Crystal	Symmetry	Case	Theory	Remark	Result
orthorhombic zirconium disilicide	Cmcm	platinum-on-silicon substitution (Pt_Si), the 4c Si site whose nearest neighbor is Si at 2.60 Å	RPBE	not checked against measurements	formation energy above that of the most favorable Pt site, at the Zr-rich extreme where the formation energy of a native defect falls to zero 0.00 eV; formation energy above that of the most favorable Pt site, at the Si-rich extreme where the formation energy of a native defect falls to zero 0.63 eV; defect formation energy relative to the lowest-energy Pt site, with chemical potentials halfway between their extremes 0.00 eV
orthorhombic titanium disilicide	Cmcm	platinum-on-silicon substitution (Pt_Si), the 4c Si site whose nearest neighbor is Si at 2.51 Å	DFT-r2SCAN	not checked against measurements	formation energy above that of the most favorable Pt site, at the Ti-rich extreme where the formation energy of a native defect falls to zero 0.00 eV; formation energy above that of the most favorable Pt site, at the Si-rich extreme where the formation energy of a native defect falls to zero 0.00 eV; defect formation energy relative to the lowest-energy Pt site, with chemical potentials halfway between their extremes 0.00 eV